Simulation summary

## KZnP (P-6m2)
r²SCAN+rVV10 results
E_f: -0.6 eV/atom